| Formula | System | Theory | Result |
|---|---|---|---|
| tetragonal polymorph of ZrO2 (P42/nmc) with tin replacing 6.25% of the host cations | lattice-matched to the polar phase's (001) plane under -2% biaxial strain, own minimum-energy orientation, cation disorder from a single Zr30Sn2O64 SQS | r²SCAN+rVV10 | cell volume normalised by the number of cation sites 33.56 Å³; average in-plane normal stress, (σ1 + σ2)/2, tension positive -2.4 GPa |
| polar orthorhombic (Pca21) HfO2 with La on 6.25% of the cation sites and compensating vacancies on 1.56% of the O sites | (111) film at -2% biaxial strain, one quasi-random Hf30La2O63 cell, uniform polarization reversal with oxygen crossing the cation planes, through Pbcm | r²SCAN+rVV10 | V/N_cation at the transition state 32.57 Å³; calculated Eg (at the transition state) 3.9 eV |